Formula & System & Theory & Remark & Result \\
\hline
Q³ α-cristobalite SiO2(101) surface (4.9 SiOH nm⁻²) & band of the O-H stretch of weakly hydrogen-bonded OH bonded to Si (one mode per cell) at the reacting site after the step O-H* + Ir(MeCp)(chd) → O-Ir(chd)* + MeCpH (chd = 1,3-cyclohexadiene), cell area 1.6 nm² & DFT (PBEsol) & the product may have lower forms & mean bond length ⟨r⟩ of the stretching bonds 0.977 angstrom \\
bare W(110) & band of the C-H stretch of CH bonded to two C and W (mixed with the C-H stretch of CH bonded to two C and two W; 2 modes per cell) at the reacting site after the step RuCp2 → Ru(C5H5)* + C5H5*, 1.1 nm² cell & r²SCAN+rVV10 & the product may have lower forms & mean bond length ⟨r⟩ of the stretching bonds 1.085 angstrom; interatomic force constant along the bond axis, from the Cartesian Hessian 32.5 eV/Å² \\
hydroxylated α-Al2O3(0001) surface with 15.3 bridging OH groups per nm² & band of the Si-N stretch of N bonded to two C and Si (one mode per cell) at the reacting site before the step O-H* + O-SiMe2(NMe2)* → (O)2SiMe2* + HNMe2 (earlier: SiMe2(NMe2)2 binds at O-H and loses NMe2 as HNMe2), cell area 1.4 nm² & rev-vdW-DF2 & - & mean bond length ⟨r⟩ of the stretching bonds 1.776 angstrom \\
(0001) surface of β-Si3N4 bearing 6.0 NH2 and 6.0 NH per square nanometer & band of the antisymmetric N-H stretch of weakly hydrogen-bonded NH2 bonded to Hf and Si (one mode per cell) at the reacting site after the step N-Hf(NH2)(NEtMe)2* + NH3 → N-Hf(NH2)2(NEtMe)* + HNEtMe (earlier: Hf(NEtMe)4 binds at N-H and loses NEtMe as HNEtMe, then NH3 replaces the grafted group's NEtMe with NH2, releasing HNEtMe), cell area 1.5 nm² & rev-vdW-DF2 & the product may have lower forms & mean bond length ⟨r⟩ of the stretching bonds 1.026 angstrom \\